First-principles data

With r2SCAN on HSE06 geometries, we obtain for interstitial H next to interstitial H in BN in F-43m (charge +1, spin 1/2, about C3v symmetry, nucleus: B with 4 N at 1.51 to 1.61 Å and 1 H at 1.57 Å, 1.57 Å from the atom with the most spin, mean of 3 alike) (remark: this charge is never the stable one; in a test radical the isotropic part was over 25% off the all-electron value) an a_iso(¹¹B) of 27.9 MHz and an axial part b of the boron-11 hyperfine tensor (where A∥ = a + 2b) of 0.97 MHz.